| formula | symmetry | system | theory | remark | result |
|---|---|---|---|---|---|
| Ni3Zn | I4/mmm | neutral Ni vacancy (site 3 of 3), 32-atom cell | DFT-r2SCAN | - | density of electronic states g(E) within roughly 0.4 eV on either side of the Fermi level 0.841 states/eV per atom; spin polarization near EF -50.25 %; net spin magnetic moment per cell 9.211 μB; maximum site-projected spin moment 0.607 μB |
| Y2Zn2In | P4/mbm | La substituting for Y, 1 in 12 | r2SCAN+D3(BJ) | - | density of electronic states g(E) within roughly 0.4 eV on either side of the Fermi level 0.681 states/eV per atom |
| Y2Ca3SrO6 | Cm | - | HISS | - | density of electronic states g(E) within roughly 0.4 eV on either side of the Fermi level 0.163 states/eV per atom; Ca2YO3–Sr2YO3 mixing energy (P-3m1 endmembers as reference) 12.43 meV/atom |
| Ta5WAs6 | Amm2 | - | MS-B86bl | - | density of electronic states g(E) within roughly 0.4 eV on either side of the Fermi level 0.486 states/eV per atom |
| Al3Ga2CuY3 | P31m | neutral Y-on-Al antisite (Y_Al), 27-atom cell | HSE12s | - | density of electronic states g(E) within roughly 0.4 eV on either side of the Fermi level 0.379 states/eV per atom |
| Zr4CoNi | I422 | - | DFT-r2SCAN | - | density of electronic states g(E) within roughly 0.4 eV on either side of the Fermi level 1.133 states/eV per atom |
| PbCoIrO6 | P-31m | - | MS1 | - | density of electronic states g(E) within roughly 0.4 eV on either side of the Fermi level 0.587 states/eV per atom; spin polarization near EF -15.92 %; maximum site-projected spin moment 0.264 μB |
| AlV7 | R-3m | - | DFT-r2SCAN | - | density of electronic states g(E) within roughly 0.4 eV on either side of the Fermi level 1.258 states/eV per atom |
| NbTi2Mg | P4/mmm | Ti-site Zr (Zr_Ti), 1 in 16 | HISS | - | density of electronic states g(E) within roughly 0.4 eV on either side of the Fermi level 0.900 states/eV per atom |
| CdI2-type titanium ditelluride | - | - | DFT-PBEsol | - | density of electronic states g(E) within roughly 0.4 eV on either side of the Fermi level 0.540 states/eV per atom |
| FeNi3 | Cm | neutral Ni-site vacancy (V_Ni) (site 2 of 4), 32-atom cell | DFT-PBEsol | - | density of electronic states g(E) within roughly 0.4 eV on either side of the Fermi level 1.075 states/eV per atom; spin polarization near EF -57.80 %; net spin magnetic moment per cell 35.89 μB; maximum site-projected spin moment 2.723 μB |
| Ni4CoFeS8 | I-4m2 | - | rev-vdW-DF2 | - | density of electronic states g(E) within roughly 0.4 eV on either side of the Fermi level 0.547 states/eV per atom |
| ZrScN2 | P4/mmm | Sc-site W (W_Sc), 25% W | DFT-r2SCAN | - | density of electronic states g(E) within roughly 0.4 eV on either side of the Fermi level 0.288 states/eV per atom |
| RhCu5 | Pm | - | WC | - | density of electronic states g(E) within roughly 0.4 eV on either side of the Fermi level 0.576 states/eV per atom |
| Al3Ag4Co | R3m | neutral Al-on-Ag antisite (Al_Ag) (site 1 of 4), 32-atom cell | DFT-PBEsol | - | density of electronic states g(E) within roughly 0.4 eV on either side of the Fermi level 0.435 states/eV per atom; spin polarization near EF -13.47 %; maximum site-projected spin moment 0.546 μB |
| Rh3Ru11 | P3m1 | Rh-site Cu (Cu_Rh) (site 2 of 3), 16.7% Cu | DFT-HSE06 | doubtful: the differences between the cells may be largely numerical noise or rounding | density of electronic states g(E) within roughly 0.4 eV on either side of the Fermi level 0.698 states/eV per atom |